Task: estimate the HSE06@PBE result for a two-dimensional (2D) nanosheet of Sn₂Ge₂Se₅S₃ (-1.2% equibiaxial in-plane strain) (remark: doubtful: the step to a band edge, which was taken from another method's bands, may not hold here).
Answer: ionization energy 6.31 eV

Task: estimate the PBE result for a two-dimensional (2D) nanosheet of vanadium rhenium selenide (VReSe₄) (in the VReS₄ lattice).
Answer: ionization energy 4.98 eV

Q: What does HSE06@PBE give for a two-dimensional (2D) nanosheet of ordered WSe₁.₅S₀.₅ (remark: doubtful)?
A: The ionization energy is 5.25 eV.

Q: What does PBE give for a two-dimensional (2D) nanosheet of In₆TeSSe₄ (remark: doubtful)?
A: The ionization energy is 5.82 eV.

Task: estimate the HSE06@PBE result for a two-dimensional (2D) nanosheet of tin selenide (SnSe₂) (+2.4% in-plane uniaxial strain perpendicular to the shortest lattice vector).
Answer: ionization energy 6.51 eV

Task: estimate the HSE06@PBE result for a two-dimensional (2D) nanosheet of WSSe (remark: doubtful).
Answer: ionization energy 5.97 eV

Task: estimate the PBE result for a two-dimensional (2D) nanosheet of bismuth vanadium bromide (BiVBr₆) (+3% uniaxial strain along the shortest lattice vector).
Answer: ionization energy 5.82 eV

Task: estimate the r2SCAN result for a two-dimensional (2D) nanosheet of magnesium tin sulfide (MgSnS₂) (uniaxial strain of +4% parallel to the shortest primitive vector, no Poisson relaxation) (remark: doubtful).
Answer: ionization energy 6.33 eV

Task: estimate the PBEsol result for a sheet of SnSeS (+3% biaxial strain in its plane).
Answer: ionization energy 6.51 eV

Task: estimate the PBEsol result for a two-dimensional (2D) nanosheet of ZnTeMoO₆.
Answer: ionization energy 7.85 eV

Task: estimate the SCAN result for a sheet of WMoS4 (on the lattice of WMoSe4).
Answer: ionization energy 5.82 eV

Q: What does LDA give for a two-dimensional (2D) nanosheet of HfSn₂SSe₅ (+1.5% equibiaxial in-plane strain)?
A: The ionization energy is 6.13 eV.